When ordered Ba₂CaSn₀.₅Ge₀.₅Te₄ (C2/m, No. 12) is calculated with PBEsol, the energy of mixing from Ba2CaSnTe4 and Ba2CaGeTe4 in the P2/m structure is 1.938 meV/atom.